DFT results

At the Boltzmann equation in PET-OMat, on a structure that the potential relaxed and DFT didn't level, OsFeTiSi in P4/nmm (temperature: 300) shows a fractional contribution of the wave-like channel to κ_ph at T = 300 K from the BTE using a machine-learning potential (MLP) of 1 %, a proportion of heat-carrying phonon scattering due to 4-phonon interactions at 300 K (Peierls-Boltzmann equation, machine-learning force field) of 4 % and a κ-weighted median phonon MFP (MLIP, BTE, 300 K) of 24.2 nm.
At the Boltzmann equation in PET-MAD, on a structure that the potential relaxed and DFT didn't level, LaSeI in Pnma (temperature: 300) shows a fractional contribution of the wave-like channel to κ_ph at T = 300 K from the BTE using a machine-learning potential (MLP) of 9 %, a proportion of heat-carrying phonon scattering due to 4-phonon interactions at 300 K (Peierls-Boltzmann equation, machine-learning force field) of 13 % and a κ-weighted median phonon MFP (MLIP, BTE, 300 K) of 9.0 nm.
At the Boltzmann equation in PET-MAD, on a structure that the potential relaxed and DFT didn't level, RuTiTe in F4̄3m (temperature: 300) shows a fractional contribution of the wave-like channel to κ_ph at T = 300 K from the BTE using a machine-learning potential (MLP) of 0.0 %, a proportion of heat-carrying phonon scattering due to 4-phonon interactions at 300 K (Peierls-Boltzmann equation, machine-learning force field) of 6 % and a κ-weighted median phonon MFP (MLIP, BTE, 300 K) of 63.2 nm.
According to Boltzmann equation in PET-MAD, on a structure that the potential relaxed and DFT didn't, Sr2BeF6 in C2/c (temperature: 300) has a fractional contribution of the wave-like channel to κ_ph at T = 300 K from the BTE using a machine-learning potential (MLP) of 19 %, a proportion of heat-carrying phonon scattering due to 4-phonon interactions at 300 K (Peierls-Boltzmann equation, machine-learning force field) of 10 % and a κ-weighted median phonon MFP (MLIP, BTE, 300 K) of 8.5 nm.
According to Boltzmann equation in PET-MAD, on a structure that the potential relaxed and DFT didn't, GaPbLiF₆ in P3̄1c (temperature: 300) has a fractional contribution of the wave-like channel to κ_ph at T = 300 K from the BTE using a machine-learning potential (MLP) of 29 %, a proportion of heat-carrying phonon scattering due to 4-phonon interactions at 300 K (Peierls-Boltzmann equation, machine-learning force field) of 11 % and a κ-weighted median phonon MFP (MLIP, BTE, 300 K) of 7.3 nm.
According to Boltzmann equation in PET-MAD, on a structure that the potential relaxed and DFT didn't, RhAlCu₂O₄ in P2/m (temperature: 300) has a fractional contribution of the wave-like channel to κ_ph at T = 300 K from the BTE using a machine-learning potential (MLP) of 0.0 %, a proportion of heat-carrying phonon scattering due to 4-phonon interactions at 300 K (Peierls-Boltzmann equation, machine-learning force field) of 11 % and a κ-weighted median phonon MFP (MLIP, BTE, 300 K) of 90.8 nm.
At the Boltzmann equation in PET-MAD, on a structure that the potential relaxed and DFT didn't level, BeMgCaSb₂ in P3m1 (temperature: 300, grain: 50) shows a fractional contribution of the wave-like channel to κ_ph at T = 300 K from the BTE using a machine-learning potential (MLP) of 3 %, a proportion of heat-carrying phonon scattering due to 4-phonon interactions at 300 K (Peierls-Boltzmann equation, machine-learning force field) of 9 %, a κ-weighted median phonon MFP (MLIP, BTE, 300 K) of 38.2 nm and an orientationally averaged lattice thermal conductivity κ_lat with grain-boundary scattering (d = 50 nm, T = 300 K, ML potential, BTE) of 1.77 W/(m K).
At the Boltzmann equation in PET-MAD, on a structure that the potential relaxed and DFT didn't level, PtGeSe in Pmn2₁ (temperature: 300) shows a fractional contribution of the wave-like channel to κ_ph at T = 300 K from the BTE using a machine-learning potential (MLP) of 0.0 %, a proportion of heat-carrying phonon scattering due to 4-phonon interactions at 300 K (Peierls-Boltzmann equation, machine-learning force field) of 3 % and a κ-weighted median phonon MFP (MLIP, BTE, 300 K) of 109.8 nm.
At the Boltzmann equation in PET-OMat, on a structure that the potential relaxed and DFT didn't level, UPa₂O₈ in Cmmm (temperature: 300) shows a fractional contribution of the wave-like channel to κ_ph at T = 300 K from the BTE using a machine-learning potential (MLP) of 9 %, a proportion of heat-carrying phonon scattering due to 4-phonon interactions at 300 K (Peierls-Boltzmann equation, machine-learning force field) of 9 % and a κ-weighted median phonon MFP (MLIP, BTE, 300 K) of 17.5 nm.
At the Boltzmann equation in PET-MAD, on a structure that the potential relaxed and DFT didn't level, Hf2N2S in P-3m1 (temperature: 300) shows a fractional contribution of the wave-like channel to κ_ph at T = 300 K from the BTE using a machine-learning potential (MLP) of 1 %, a proportion of heat-carrying phonon scattering due to 4-phonon interactions at 300 K (Peierls-Boltzmann equation, machine-learning force field) of 5 % and a κ-weighted median phonon MFP (MLIP, BTE, 300 K) of 30.2 nm.
According to Boltzmann equation in PET-MAD, on a structure that the potential relaxed and DFT didn't, Mg₂SrTeO₆ in C2/m (temperature: 300) has a fractional contribution of the wave-like channel to κ_ph at T = 300 K from the BTE using a machine-learning potential (MLP) of 3 %, a proportion of heat-carrying phonon scattering due to 4-phonon interactions at 300 K (Peierls-Boltzmann equation, machine-learning force field) of 4 % and a κ-weighted median phonon MFP (MLIP, BTE, 300 K) of 20.0 nm.
At the Boltzmann equation in PET-OMAD, on a structure that the potential relaxed and DFT didn't level, Cs₂SbO₆As in P2₁/m (temperature: 300) shows a fractional contribution of the wave-like channel to κ_ph at T = 300 K from the BTE using a machine-learning potential (MLP) of 24 %, a proportion of heat-carrying phonon scattering due to 4-phonon interactions at 300 K (Peierls-Boltzmann equation, machine-learning force field) of 19 % and a κ-weighted median phonon MFP (MLIP, BTE, 300 K) of 3.7 nm.